Simulation summary

(10-10) TiNbNi2Zn2 surface in P-3m1, 14.7 Å film
functional: HSE12
calculated energy gap: 0.0 eV

Y2TeSe2 in C2/m
functional: DFT-HSE06
mean bond length at the Te site for 4-fold coordination: 3.060 Å

ScAuZnIn in F-43m, (110) surface, 11.7 Å film
functional: r2SCAN+SOC
E_vac − EF: 4.3 eV

Y3FeAl3Si2 in P-62m
functional: v2-sregTM
DOS near EF (about ±0.4 eV): 0.494 states/eV per atom

Hf4NbZn5 in P4/mmm, neutral Hf vacancy (next to 5 Hf, 1 Nb and 8 Zn), 40-atom cell
functional: DFT-r2SCAN
DOS near EF (about ±0.4 eV): 0.545 states/eV per atom

(100) NbNiSi2 surface in P4/nmm, 8.9 Å film
functional: HISS
remark: doubtful: it includes the strain energy of another functional's geometry
surface formation energy: 2.7 J m-2

(100) Pt2Cu13 surface in P-1, 10.6 Å film
functional: HISS
calculated energy gap: 0.0 eV

La4GeBiTe2 in P2/m, In substituting for Bi, 1 in 4
functional: DFT (LDA)
remark: doubtful: it includes the strain energy of another functional's geometry
substitution energy E_sub: 1.8 eV

Co2P2O7 in C2/m, Zn substituting for Co, 1 in 6
functional: DFT-PBEsol
remark: doubtful
calculated max. energy gap near EF: 0.591 eV

Co2Ni8Zn in C2/m
functional: PET-OMat-S (machine-learned potential)
G_Hill: 87.30 GPa
Hill-averaged Young's modulus: 226.4 GPa
ν_VRH: 0.297
aggregate compressional wave velocity VP: 5.808 km s⁻¹
shear sound speed (polycrystalline): 3.121 km s⁻¹
elastic Debye temperature θD: 466.6 K

CaSc4Zn5 in P4/mmm, (110) surface, 9.5 Å film
functional: DFT-PBEsol
E_vac − EF: 3.7 eV

Ga5AlAsSb5 in P3m1, Ge substituting for Ga (site 2 of 5), 1 in 15
functional: GAM
substitution energy E_sub: 0.7 eV

La4CoCl5 in C2/m
functional: DFT-PBEsol
DOS near EF (about ±0.2 eV): 0.501 states/eV per atom
G_Hill: 9.41 GPa
Hill-averaged Young's modulus: 22.34 GPa
ν_VRH: 0.187
aggregate compressional wave velocity VP: 2.331 km s⁻¹
shear sound speed (polycrystalline): 1.446 km s⁻¹

RuCu5 in Pm
functional: DFT-r2SCAN
DOS near EF (about ±0.4 eV): 0.491 states/eV per atom
G_Hill: 60.21 GPa
Hill-averaged Young's modulus: 162.9 GPa
ν_VRH: 0.353
aggregate compressional wave velocity VP: 5.218 km s⁻¹
shear sound speed (polycrystalline): 2.490 km s⁻¹

trirutile WV2O6, tantalum replacing tungsten, 1 in 4
functional: BLYP
DOS near EF (about ±0.4 eV): 0.470 states/eV per atom
spin polarisation in the vicinity of the Fermi level: 86.06 %
total spin magnetic moment of the cell: 14.97 μB
largest atomic spin magnetic moment: 1.712 μB

orthorhombic copper germanate, tellurium replacing copper, 1 in 8
functional: PBEsol+SOC
remark: not the ground state; doubtful
total spin magnetic moment of the cell: 1.002 μB
largest atomic spin magnetic moment: 0.556 μB
highest atom-resolved orbital moment mL in absolute value: 0.041 μB

Be2SnSiSb2As2 in P1
functional: DFT-r2SCAN
mass per unit volume: 4.957 g/cm^3
average nearest-neighbor distance ⟨dNN⟩: 2.375 Å
lattice constant a: 5.719 Å
unit cell dimension b: 5.723 Å
lattice parameter c: 6.979 Å
mean bond length at the As site for 4-fold coordination: 2.396 Å

Cu3AsS4 in I-42m, Pb substituting for Cu (site 1 of 2), 1 in 15
functional: MS-B86bl
DOS near EF (about ±0.4 eV): 0.211 states/eV per atom

ZrSnS3Se in Pmn21, neutral interstitial zirconium, 24-atom cell, from the pure elements
functional: SevenNet-0+D3(BJ) (machine-learned potential)
formation energy E_f: -2.9 eV

Mg2TiIr5B2 in P4/mbm, nitrogen replacing boron, 1 in 8
functional: DFT-r2SCAN
substitution energy E_sub: 3.7 eV

Au5Ag2Cu in C2/m, neutral vacancy on the gold sublattice (next to 8 Au and 4 Cu), 32-atom cell
functional: r2SCAN+SOC
DOS near EF (about ±0.4 eV): 0.279 states/eV per atom

K4Na2AsBi in P-6m2, selenium replacing bismuth, 1 in 4
functional: BLYP
remark: doubtful: it includes the strain energy of another functional's geometry
substitution energy E_sub: -1.1 eV

BaYB12 in P4/mmm
functional: MN15-L
DOS near EF (about ±0.4 eV): 0.068 states/eV per atom

In2AlPAs2 in P-3m1, neutral In-on-Al antisite, 24-atom cell
functional: DFT-PBEsol
DOS near EF (about ±0.4 eV): 0.440 states/eV per atom